First-principles data

According to r²SCAN, the (102) surface of SrNdAlGeO6 in P42/m has a γ_surf of 1.50 J m-2.
At the r²SCAN level, the Th4Ru3 (100) surface in I-43d (remark: perhaps lowered by a distortion) shows a γ_surf of 1.28 J m-2.
At the r²SCAN level, the (111) surface of B33 HfPt in Cmcm shows a γ_surf of 1.72 J m-2.
According to r²SCAN, the BeGeSi29N40 (10-1) surface in P1 (remark: may be polar) has a γ_surf of 2.49 J m-2.
At the r²SCAN level, the ZrVZn4 (331) surface in F-43m shows a γ_surf of 1.80 J m-2.
According to r²SCAN, the (0001) surface of Mg4Hg2O3 in P-3m1 has a γ_surf of 0.61 J m-2.
According to GGA-PBEsol, the (100) surface of ThGe in Fm-3m has a γ_surf of 1.01 J m-2.
According to r²SCAN, the eta-MgZn2 (20-21) surface in P6_3/mmc has a γ_surf of 0.99 J m-2.
According to r²SCAN, the Hf8O15 (001) surface in P1 (remark: may be polar) has a γ_surf of 1.59 J m-2.
According to r²SCAN, the (11-21) surface of CaPtCu4 in P-6m2 has a γ_surf of 1.39 J m-2.
At the r²SCAN level, the (01-12) surface of Ag3BiS3 in R3c shows a γ_surf of 0.31 J m-2.
At the r²SCAN level, the MnB13C (110) surface in Ima2 shows a γ_surf of 2.19 J m-2.
According to r2SCAN+rVV10, the Sb2SiSe4 (101) surface in P4_2/m has a γ_surf of 0.31 J m-2.
According to r2SCAN+rVV10, the (10-10) surface of GaCrS3 in P31c has a γ_surf of 0.97 J m-2.
According to r²SCAN, the Mg5Sc2O8 (121) surface in Immm has a γ_surf of 1.32 J m-2.
At the r²SCAN level, the (311) surface of γ-Ge3N4 in Fd-3m shows a γ_surf of 2.13 J m-2.
According to r2SCAN+rVV10, a (010)-oriented surface of RbReO4 (rubidium perrhenate) in Pbcn has a γ_surf of 0.19 J m-2.
According to r²SCAN, the (10-2) surface of Zn2Be3Te5 in C2 has a γ_surf of 0.38 J m-2.
According to r²SCAN, the Cu21W11Se4S40 (001) surface in C2 has a γ_surf of 0.56 J m-2.
At the r²SCAN level, the BaMg4Ga (211) surface in Pmma shows a γ_surf of 0.63 J m-2.
According to r²SCAN, a (010)-oriented surface of LiTaO3 (lithium tantalate) in Pnma has a γ_surf of 0.70 J m-2.
According to r²SCAN, the Pd3Au3Zn2Al4 (01-14) surface in P-3m1 has a γ_surf of 1.05 J m-2.
At the r²SCAN level, the YHf2Ir2 (101) surface in I4/mmm shows a γ_surf of 1.73 J m-2.
According to r²SCAN, the W2Co3Si (10-13) surface in P6_3/mmc has a γ_surf of 2.99 J m-2.
According to DFT-LDA, the GaTh2N2 (110) surface in P4/nmm has a γ_surf of 1.22 J m-2.
At the r²SCAN level, the ZnTiNb2O8 (101) surface in P-4m2 shows a γ_surf of 0.77 J m-2.
According to r2SCAN+rVV10, the Tl3NbS4 (021) surface in Pnma has a γ_surf of 0.27 J m-2.
According to r²SCAN, a (311)-oriented surface of gahnite (zinc aluminate) (remark: may be polar) has a γ_surf of 1.96 J m-2.
At the r²SCAN level, the PtGeTe (110) surface in P2_13 shows a γ_surf of 1.04 J m-2.
According to r²SCAN, the (110) surface of Ga2S3 in I-42d has a γ_surf of 0.58 J m-2.
At the r2SCAN+rVV10 level, the Ag3ScSb2S6 (10-11) surface in R3 (remark: may be polar) shows a γ_surf of 0.68 J m-2.
At the r2SCAN+rVV10 level, the (10-12) surface of LiGe10MoTe8Se4 in P3m1 shows a γ_surf of 0.41 J m-2.